Computed values

When the H interstitial next to a native O interstitial in m-ZrO2 (charge -1) is calculated with r²SCAN, the Bader charge of one Zr atom 2.5 Å from the defect center is 2.65 e, the Bader charge of one O atom 2.6 Å from the defect center is -1.36 e, the mean Bader charge on 2 O atoms at 2.8 Å from the defect centre is -1.29 e, the mean Bader charge on 2 Zr atoms at 2.9 Å from the defect centre is 2.64 e, the Bader charge of one O atom 2.9 Å from the defect center is -1.36 e and the Bader charge of one Zr atom 3.1 Å from the defect center is 2.64 e.